Calculated properties

With r2SCAN+rVV10//rev-vdW-DF2, we obtain for CH2CO* dissociation into CH2* and CO* on Ru(10-15) (remark: the same calculation in rev-vdW-DF2 missed its lab check; the saddle is mainly another motion than the bond's breaking) a reaction barrier measured from the adsorbed reactant of 0.84 eV and an apparent activation barrier, referenced to the gas-phase reactant of -1.87 eV.